PBEsol predicts that rhombohedral MgLuCu3Ag [R3m] has a volume of 15.8 Å³ per atom. PBEsol predicts that rhombohedral ordered Sn0.5Ge0.5S0.25Te0.75 [R3m] ((0001) plane strained biaxially by -1.5%) has a lowest optical phonon at the zone centre (negative if imaginary) of 45.28 cm⁻¹, a mean lattice thermal conductivity at 300 K of 1.269 W/(m K), a lattice thermal conductivity across the c axis at 300 K of 1.368 W/(m K), a lattice thermal conductivity along the c axis at 300 K of 1.070 W/(m K) and a mean lattice thermal conductivity at 300 K with a single isotope of each element of 1.276 W/(m K). r²SCAN gives hexagonal CuZnGa [P-62m] a resistivity at 300 K of 11.8 μΩ cm. HSEsol predicts that Hf3Co6Al2In [Immm] has a net magnetic moment of 0.64 μB per atom.